DFT results

Experiment gives CuAlSe2 (I-42d) a band gap of 2.6 eV and a density of 4.7 g/cm³ (chalcopyrite). HSE06+D3 gives chalcopyrite copper aluminum selenide a computed direct band gap of 2.48 eV, a volumetric mass density of 4.92 g/cc and a ΔE vs. competing phases of -49 meV atom⁻¹. r²SCAN predicts that AgFeS2 (I-42d) has a ΔE_f of -0.44 eV atom⁻¹.